| crystal | symmetry | system | functional | remark | result |
|---|---|---|---|---|---|
| the reaction RuI2* → RuI* + I* on Ru/Si-terminated CsCl-type RuSi(110) | - | - | rev-vdW-DF2 | this method puts whole depositions too far uphill | energy change of the surface reaction, each species adsorbed on its own 0.50 eV |
| a-In-Ga-O (cation ratio In:Ga = 1:1) | - | O atom (bonded to 2 In and 1 Ga; 2.90 Å from the defect) at an O vacancy holding two H (charge +2; as one H on metal and a hydroxyl; the missing O was bonded to 2 In and 1 Ga; nearest metals Ga at 1.9 Å, In at 2.3 Å, In at 2.3 Å, Ga at 3.6 Å and In at 3.7 Å) | HSE06 on r²SCAN geometries | such values missed their lab check; a learned potential made the glass | electric quadrupole coupling constant C_Q of the O-17 nucleus 5.07 MHz |
| gas-phase dissociative electron attachment e⁻ + SiMeF3 → SiF3 + CH3⁻ | - | - | CCSD(T)//ωB97X-D3(BJ) | not checked against measurements | thermodynamic energy threshold E_thr at 0 K 4.32 eV |
| the gas-phase dissociative ionization e⁻ + InFI → InF⁺ + I + 2 e⁻ | - | - | PBE0-D3(BJ)//ωB97X-D3(BJ) | not checked against measurements | thermodynamic energy threshold E_thr at 0 K 10.77 eV |
| otherwise H-covered Ge(110) | - | reaction Cl* + H* → HCl(g) (recombinative desorption) at two bonded surface atoms (Ge-Cl and Ge-H), 1.36 nm² cell | HSE06-D3(BJ)//r²SCAN+rVV10 | not checked against measurements | overall reaction energy, products separated 2.13 eV; ΔE(ads. products), pre-desorption reaction energy 1.81 eV; desorption energy of the gaseous product 0.32 eV |
| amorphous InGaZnO4 with a low mass density of 5.53 g cm⁻³ | - | Ga atom (bonded to 4 O; 2.29 Å from the defect) at an O vacancy (charge +2; the missing O was bonded to 2 In and 1 Ga; nearest metals In at 2.2 Å, Ga at 2.3 Å, In at 2.4 Å, In at 3.3 Å and Ga at 3.6 Å) | r²SCAN | not checked against measurements; a learned potential made the glass; without the cell's charged background, about 0.2 eV higher per unit of positive charge; with the core hole its sign may differ | Ga 1s XPS binding energy shift (initial-state approximation) referenced to the mean of all Ga sites in the defect-free film 0.67 eV; initial-state Ga 1s core-level shift (CLS) from the same atom's binding energy in the pristine structure 0.65 eV |
| amorphous SiOCN containing 11 atomic percent hydrogen (modeled as Si40O40N18C10H14) | - | reaction Si-N + HCl → Si-Cl + H-N of one molecule with one Si-N bond, one typical site, bond length 1.74 Å, attacked Si bound to 3 O and 1 N, leaving N bound to 1 H and 2 Si with angles of 107° and 139° to that bond | r²SCAN on r²SCAN+rVV10 geometries | barely checked against measurements; the glass is a bond-switching model; probably about 0.2 eV too low, to judge by coupled cluster on molecules; the attacked bond doesn't fully break | E(TS) − E(free molecule) − E(empty glass) 1.74 eV; reaction barrier measured from the molecule's most stable state beside the bond 1.97 eV |
| H substituting for O at the 180° domain wall on (010) in ferroelectric orthorhombic (Pca2_1) HfO2 | - | DW type: locally Pbca with tetragonal pattern inverted and no polar-layer offset, charge: +1, defect position in nonpolar parent cell: (0.25, 0.75, 0.25), site: 3-fold O, DW area per defect: 53 Å², DW motion: O through the cation plane | LDA on r²SCAN+rVV10 geometries | not checked against measurements; uncorrected for its images' field, which can attract the wall | barrier to the wall stepping through the defect in the more favorable direction 0.790 eV; harder-direction activation barrier for a domain-wall step across the defect 0.869 eV; overall DW propagation barrier across the defect site (easier direction) 0.977 eV; ΔE_barrier for the DW to pass the defect, overall, harder direction 0.979 eV |
| a-In-Zn-O (cation ratio In:Zn = 2:1) | - | O atom (bonded to 1 In and 2 Zn; 3.04 Å from the defect) at interstitial H (charge -1; as H on metal; nearest metals Zn at 1.7 Å, In at 2.0 Å, Zn at 2.7 Å, In at 2.8 Å and In at 3.2 Å) | HSE06 on r²SCAN geometries | such values missed their lab check; a learned potential made the glass; usually not the lowest form at this charge | electric quadrupole coupling constant C_Q of the O-17 nucleus -5.04 MHz |
| amorphous In-Ga-Zn oxide (In:Ga:Zn = 3:1:2) | - | 12 O atoms (those within 4 Å of the defect) at an O vacancy (charge 0; the missing O was bonded to 1 In, 1 Ga and 2 Zn; nearest metals Ga at 1.8 Å, Zn at 1.9 Å, Zn at 2.4 Å, In at 2.5 Å and In at 3.4 Å) | r²SCAN | not checked against measurements; a learned potential made the glass | average initial-state O 1s core-level binding energy shift relative to the same atoms in the defect-free structure 0.04 eV |
| dried amorphous SiO2 surface exposing strained Si sites (free OH density 1.4 nm⁻²) | - | SiH4 adsorbed, simulation cell cross-section 1.45 nm² | rev-vdW-DF2//r²SCAN+rVV10 | not checked against measurements; one patch of a glass that a learned potential made; the slab has a lower form | molecular adsorption energy (negative if bound) -0.30 eV |
| aqueous cleavage of the B-O bond of B(OH)2-OPO(OH)2 (a cluster model of borophosphosilicate glass) by water | - | in neat water with 3 additional explicit waters, associative route | LC-ωPBE-D3(BJ)/SMD//B3LYP-D4 | this method missed its lab check; in ωB97M-V/SMD it lies below a neighboring minimum, so is no barrier from that side | Gibbs free energy of the second transition state (H transfer) relative to the separated reactants at 25 °C -8.1 kJ mol⁻¹ |
| free-standing (011) slab of polar orthorhombic (Pca21) ZrO2 with 8 cation layers | - | Ps along c, 1 × (F⁻ adsorbed on the + face, F replacing O on the − face) per cell of area 38 Å² | one-shot HSE06 on r²SCAN+rVV10 orbitals and geometries | not checked against measurements; the k-mesh can miss a band edge | ionisation energy of the positively polarised face 8.91 eV; E_vac − E_VBM at the negative polar surface 6.95 eV; electron affinity (positive polarization face) 3.78 eV; Eea (negatively polarised face) 1.82 eV; computed bandgap (counting any surface states) 5.13 eV |
| the reaction SiH3F* → SiH2F* + H* on Si-terminated hexagonal MoSi2(10-11) | - | - | harmonic transition-state theory on optB88-vdW//rev-vdW-DF2 | the same calculation in rev-vdW-DF2 missed its lab check on barriers; the saddle is mainly another motion than the bond's breaking | log10 of the rate constant of the forward reaction in s⁻¹ at 200 °C 9.0; log10 of the rate constant of the forward reaction in s⁻¹ at 300 °C 9.5; log10 of the rate constant of the forward reaction in s⁻¹ at 400 °C 9.8; log10 of the reaction probability per incident gas molecule at 300 °C -2.8 |
| adatom of S on free-standing monolayer WS2 (2H) under 2% biaxial compression | - | - | rev-vdW-DF2 | not checked against measurements | E_f^0 referenced to α-sulfur 1.20 eV; E_f (q = 0, W-rich) 2.43 eV; E_f (q = 0, S-rich) 1.20 eV |
| a-In–Ga–Zn–O with cation ratio In:Ga:Zn = 2:1:1 | - | Ga atom (bonded to 5 O; 3.30 Å from the defect) at interstitial H (charge -1; as H on metal; nearest metals Zn at 1.7 Å, Zn at 1.8 Å, In at 2.1 Å, In at 3.1 Å and In at 3.3 Å) | HSE06 on r²SCAN geometries | such values missed their lab check; a learned potential made the glass; usually not the lowest form at this charge | C_Q(⁷¹Ga) 17.7 MHz |
| Ir(111), with a quarter layer of O in fcc hollows (2×2) | - | N atom (in C5H4N; bonded to 2 C, and to Ir of the surface) of reacted pyridine (split into C5H4N (on Ir and O) and H (on Ir)), coverage 0.98 per nm² | PBEsol ΔSCF on r²SCAN+rVV10 geometries | not checked against measurements; other products may be lower | core-level N 1s binding-energy shift (relative to N bonded to 2 C in gaseous pyridine, after adding the adsorbate-free surface's work function) 0.05 eV |
| acetylacetone (enol) adsorbed on GaN(0001), with OH on three in four of the top Ga atoms and H2O on the rest | - | associative (non-dissociative) adsorption at 0.95 nm⁻² | ωB97M-V//r²SCAN+rVV10 | not checked against measurements; the slab has an unscreened polarization field; the surface is metastable, as it has a lower form | ΔE_ads (negative means binding) -0.72 eV |
| gas-phase dissociative ionization e⁻ + Si(OH)2(OMe) → Si(OH)(OMe) + OH⁺ + 2 e⁻ | - | - | PBE0-D3(BJ)//ωB97X-D3(BJ) | not checked against measurements | thermodynamic energy threshold E_thr at 0 K 16.37 eV |
| OH⁻-induced splitting of SiH(OH)2-GeH3 (SiGe model cluster) at its Si–Ge bond under aqueous conditions | - | associative attack at 1 molar etchant, with 3 more water molecules included explicitly | ωB97M-V/C-PCM//B3LYP-D4 | this method missed its lab check | ΔG of the reactant complex vs. separated reactants (25 °C) -14.9 kJ mol⁻¹; activation free energy from the separated reactants to the first transition state (Si–O bond formation) at 25 °C 25.2 kJ mol⁻¹; relative Gibbs energy of intermediate 1 (adduct, 25 °C, separated reactants = 0) -2.7 kJ mol⁻¹; ΔG of the second intermediate vs. separated reactants (bond broken, new group bound to the center, 25 °C) -56.9 kJ mol⁻¹; ΔG(TS3, H transfer) vs. separated reactants at 25 °C -36.4 kJ mol⁻¹; ΔG of the product complex vs. separated reactants (25 °C) -106.8 kJ mol⁻¹ |
| single Mg atom on free-standing monolayer 1H-TaS2 with one S of the top layer substituted by O | - | at the highest point of the minimum-energy path through the sheet | rev-vdW-DF2 | - | z (mid-plane of the sheet = 0) 2.02 Å; Bader charge on the Mg atom 1.67 e; local magnetic moment on the Mg atom from Hirshfeld partitioning 0.00 Bohr magnetons; total magnetisation 0 Bohr magnetons; shortest Mg–O interatomic distance 1.88 Å; shortest Mg–S interatomic distance 2.37 Å |
| Ru(0001), with a quarter layer of O in hcp hollows (2×2) | - | C atom (bonded to H, 2 C and Ru; one of 5 alike) of intact adsorbed (2,4-dimethylpentadienyl)(ethylcyclopentadienyl)ruthenium, coverage 0.99 per nm² | r²SCAN ΔSCF on r²SCAN+rVV10 geometries | not checked against measurements | core-level C 1s binding-energy shift (relative to C bonded to H, 2 C and Ru in gaseous Ru(EtCp)(dmpd), 1.43, 1.43 and 2.18 Å from its heavy neighbours, after adding the adsorbate-free surface's work function) 0.33 eV; initial-state part of the C 1s shift (relative to C bonded to H, 2 C and Ru in gaseous Ru(EtCp)(dmpd), 1.43, 1.43 and 2.18 Å from its heavy neighbours, after adding the adsorbate-free surface's work function) 1.86 eV; final-state (screening) part of the C 1s shift (relative to C bonded to H, 2 C and Ru in gaseous Ru(EtCp)(dmpd), 1.43, 1.43 and 2.18 Å from its heavy neighbours, after adding the adsorbate-free surface's work function) -1.53 eV |
| clean Si0.5Ge0.5(001)-(2×1) surface, pseudomorphically strained to Si (−2.0% strain) | - | reaction PH3(g) → PH2* + H* (dissociative adsorption) at the two atoms of one dimer (bare Ge and bare Ge), periodic surface cell, 2.36 nm² | rev-vdW-DF2//r²SCAN+rVV10 | not checked against measurements; one random arrangement of the alloy | energy of reaction, from isolated reactants to product -1.20 eV |
| gaseous ScCl2 | - | name: scandium dichloride | ωB97M-V//ωB97X-D3(BJ) | not checked against measurements | first vertical ionization energy 7.77 eV; adiabatic ionization potential 7.17 eV; adiabatic electron affinity EA_ad 1.57 eV |
| monoclinic HfO2 | P21/c | interstitial F next to interstitial H, net spin 1 μB at charge -1 and 0 μB at charge -2, in a metastable form at charge -2 | r²SCAN | one charge is never the lowest (negative U); the pair isn't bound at some charges; one charge would lose its carrier to a band; such energies were too low in their lab check | vertical optical transition energy for electron ionization at q = -2 0.20 eV |
| paired Y_Hf and V_O at the 180° DW on (010) in o-HfO2 (Pca2_1) | - | Pbca-type wall reversing the tetragonal pattern but keeping polar-layer registry, q = +1 complex involving a 3-coordinate O site, at (0, 0, 0) and (0.25, -0.25, 0.25) in the paraelectric parent cell, one per 53 Å² of wall | r²SCAN+rVV10 | not checked against measurements; uncorrected for its images' field, which can attract the wall | energy of attraction between the defect and the domain wall (negative if they repel) 0.026 eV; magnitude of the defect energy difference between the two domains 0.000 eV |
| a-In–Ga–Zn–O with cation ratio In:Ga:Zn = 5:1:3 | - | Zn atom (bonded to 4 O; 3.56 Å from the defect) at interstitial H (charge +1; as a hydroxyl; nearest metals Zn at 2.2 Å, Ga at 2.5 Å, In at 2.7 Å, In at 2.7 Å and In at 2.7 Å) | r²SCAN | not checked against measurements; a learned potential made the glass; the structure isn't a minimum in HSE06; without the cell's charged background, about 0.2 eV higher per unit of positive charge; with the core hole its sign may differ | Zn 1s XPS binding energy shift (initial-state approximation) referenced to the mean of all Zn sites in the defect-free film 0.25 eV; initial-state Zn 1s core-level shift (CLS) from the same atom's binding energy in the pristine structure 0.07 eV |
| SiHF2(ads) → SiF2(ads) + H(ads) on CoSi(100) with mixed Co/Si termination | - | - | harmonic transition-state theory on RPBE//rev-vdW-DF2 | a stray imaginary mode, so a lower structure may lie near; no saddle was found on the path | log10 of the rate constant of the forward reaction in s⁻¹ at 200 °C 12.8; log10 of the rate constant of the forward reaction in s⁻¹ at 300 °C 13.1; log10 of the rate constant of the forward reaction in s⁻¹ at 400 °C 13.1; common logarithm of the rate constant of the back reaction in s⁻¹ per site, at 300 °C and unit coverages 12.6 |
| elementary step Si2Cl6* → SiCl2SiCl3* + Cl* on NiSi(111) (Ni/Si termination, Si precoverage 2.6 nm⁻²) | - | cell cross-section 1.16 nm^2 | optB88-vdW//rev-vdW-DF2 | not checked against measurements | energy change of the surface reaction, each species adsorbed on its own -0.92 eV |
| a-In–Ga–Zn–O with cation ratio In:Ga:Zn = 4:2:3 | - | In atom (neighbours O at 2.10, 2.20, 2.21, 2.27, 2.31 and 2.54 Å; nearest metal Ga at 3.05 Å; 4.62 Å from the defect) at an O vacancy (charge +1; the missing O was bonded to 2 In and 2 Zn; nearest metals In at 2.0 Å, Zn at 2.2 Å, Zn at 2.6 Å, In at 3.2 Å and In at 3.5 Å) | r²SCAN | a learned potential made the glass; it may ionize in a larger cell; this form is never the stable one in HSE06 | integrated s spin density within the atom's PAW sphere 0.010 electrons; p-projected spin density integrated over the atomic PAW sphere 0.000 electrons; d-orbital spin population in the atom's PAW sphere 0.000 electrons |
| Mo | Im-3m | compression ∥ [111], all other σij = 0 | GGA-PBEsol | past the first instability in r2SCAN | compressive Cauchy stress at a compressive strain of 24% 214.7 GPa; compressive Cauchy stress at a compressive strain of 26% 261.9 GPa; compressive Cauchy stress at a compressive strain of 28% 317.3 GPa; compressive Cauchy stress at a compressive strain of 30% 385.2 GPa |
| Rh(111) bearing 4.0 terrace Cl per nm² | - | etch step *RhCl2 + *Cl → RhCl3(g) (the Rh is an adatom, and takes Cl from the terrace), 0.99 nm^2 surface supercell | r²SCAN+rVV10 | not checked against measurements; r2SCAN+rVV10's magnetism here may be an artefact | reaction energy with the adsorbed products as the final state 0.26 eV |